DFT results

* schafarzikite-type CoAs2O4: r2SCAN+U formation energy -1.36 eV/atom
* Pb2Ni3S2 [I2_13]: GGA-PBE magnetic moment 0.00 μB/atom
* OsReTa2 [Fm-3m]: GGA-PBE volume 16.3 Å³/atom
* Na2LaSbSe4 [P2/m]: r2SCAN+rVV10 volume 26.7 Å³/atom
* ScTiO3 [Cc]: r2SCAN+U largest atomic moment 0.66 μB, magnetisation 0.00 T, lead of parallel spins over the best other order -6 meV per magnetic atom
* Cr2MoC2N [R-3m]: GGA-PBE density 7.36 g/cm³, energy above competing phases 143 meV/atom, cohesive energy 6.04 eV/atom, states at Fermi level 0.36 per eV per atom
* Gd2Cu4Ga5P9 [R3m]: r²SCAN (remark: the magnetic order is undecided) magnetic moment 0.00 μB/atom
* Sm2ReOs3 [P63/mmc]: GGA-PBE density 15.60 g/cm³, states at Fermi level 1.11 per eV per atom
* CrB2O3F2 [Cmc2_1]: r2SCAN+rVV10 volume 9.6 Å³/atom
* rhombohedral caesium germanium iodide: HSE magnetic moment 0.00 μB/atom
* Rb2NiF4 [I4/mmm]: r2SCAN+U lead of parallel spins with both orders on one structure -44.5 meV per magnetic atom, change of the lead of parallel spins for each 1% more volume 1.04 meV per magnetic atom, excess volume of parallel spins over the opposed order 0.30 %, size of the moments with parallel spins over that in the opposed order 1.01, share of the antiparallel order's lead that 1% more volume takes away 2.3 %, lead of the antiparallel order, with both orders on one structure 44 meV per magnetic atom
* AgRbS [Cmcm]: r²SCAN formation energy -0.80 eV/atom